First-principles data

Al₄N₃P in P-6m2, No. 187; PBE+D3(BJ); harmonic mean of the directional hole effective masses: 1.494 m0
In₂Ga₂SSe₃ in P3m1, No. 156, +2% (0001) biaxial strain, out-of-plane dimension fixed; r2SCAN+D3(BJ); harmonic mean of the directional hole effective masses: 0.441 m0; energy relative to the unstrained structure: 6.883 meV per atom; average in-plane stress (tensile positive): 2.046 GPa
KCuAgI3 in Pmm2; PBEsol; harmonic mean of the directional hole effective masses: 0.707 m0; modulus of rigidity (Hill average): 7.48 GPa; polycrystalline Young's modulus (Hill): 20.46 GPa
WS₂, nanosheet, biaxially strained in plane by +1%; GLLB-SC (remark: doubtful); harmonic mean of the directional hole effective masses: 0.390 m0
ZrPtS₂Se₂ in P2/m, No. 10; LDA (remark: doubtful: the gap is so narrow that the bands may be inverted); harmonic mean of the directional hole effective masses: 0.460 m0
cristobalite-like BPO₄, -1.5% [110] uniaxial strain; RPBE (remark: doubtful); harmonic mean of the directional hole effective masses: 3.796 m0
Zr₃GeO₈ in P-4m2, No. 115; PBEsol; harmonic mean of the directional hole effective masses: 1.280 m0
GaB₂N₂P in P3m1, No. 156, under 15 GPa pressure; PW91; harmonic mean of the directional hole effective masses: 0.371 m0
Zn₃SSe₂ in Cmc2₁, No. 36, biaxially strained by -3% in the (100) plane; PBEsol; harmonic mean of the directional hole effective masses: 0.351 m0; energy relative to the unstrained structure: 15.12 meV per atom; average in-plane stress (tensile positive): -3.505 GPa
Li₄Ti₂PbSiO₁₀ in P-4m2, No. 115, at the lattice parameters of Li₄Ti₂SiGeO₁₀; PBEsol; harmonic mean of the directional hole effective masses: 1.498 m0
Sn₂Ge₂SSe₃ in Pm, No. 6, biaxially strained by +0.8% in the (001) plane; rev-vdW-DF2; harmonic mean of the directional hole effective masses: 0.251 m0; energy relative to the unstrained structure: 0.715 meV per atom; average in-plane stress (tensile positive): 0.618 GPa
Ge₅Si₃ in R3m, No. 160, +0.75% [0001] uniaxial strain; GFN1-xTB (tight binding) (remark: doubtful: the gap is so narrow that the bands may be inverted); harmonic mean of the directional hole effective masses: 0.141 m0
Si₅GeN₈ in Pm, No. 6, biaxially strained by +1% in the (001) plane; PBE; harmonic mean of the directional hole effective masses: 1.074 m0; average in-plane stress (tensile positive): 4.209 GPa
GaB4N5 in R3m; GFN1-xTB (tight binding); harmonic mean of the directional hole effective masses: 2.777 m0
WMoSe2Te2 in P3m1, +6.75% shear strain between [11-20] and [0001]; optB88-vdW; harmonic mean of the directional hole effective masses: 1.095 m0; energy relative to the unstrained structure: 3.925 meV per atom; shear stress τ: 0.656 GPa
B₂PN in P-4m2, No. 115; LDA; harmonic mean of the directional hole effective masses: 0.245 m0
CuAu-ordered GaAlAs₂, biaxially strained by -1.5% in the (001) plane; LDA; harmonic mean of the directional hole effective masses: 0.160 m0; energy relative to the unstrained structure: 3.763 meV per atom; average in-plane stress (tensile positive): -1.847 GPa
CaZnTe₂ in R-3m, No. 166; vdW-DF-cx; harmonic mean of the directional hole effective masses: 0.365 m0; modulus of rigidity (Hill average): 21.17 GPa; polycrystalline Young's modulus (Hill): 55.82 GPa; single-crystal elastic constant C11: 78.99 GPa; single-crystal elastic constant C12: 41.38 GPa
SnGeSe₂ in Pmn2₁, No. 31, biaxially strained by -0.8% in the (010) plane; SCAN; harmonic mean of the directional hole effective masses: 0.212 m0
33R-SiC, +1.6% [0001] uniaxial strain; PBEsol; harmonic mean of the directional hole effective masses: 0.704 m0; energy relative to the unstrained structure: 4.308 meV per atom; uniaxial stress σ (positive in tension): 8.298 GPa [expt.: SiC (6H, P63mc): hole mass 1 m_e (p-type, Hall measurements)]
InAl₂PAs₂ in I-4m2, No. 119, under 1 GPa pressure; r²SCAN; harmonic mean of the directional hole effective masses: 0.250 m0
Na₆PbO₅ in I4mm, No. 107; PBE; harmonic mean of the directional hole effective masses: 3.252 m0
KLiTaNbO₆ in R3, No. 146; vdW-DF-cx (remark: doubtful); harmonic mean of the directional hole effective masses: 2.845 m0
PbSi₂N₄ in I-42d, No. 122; r²SCAN (remark: doubtful); harmonic mean of the directional hole effective masses: 3.248 m0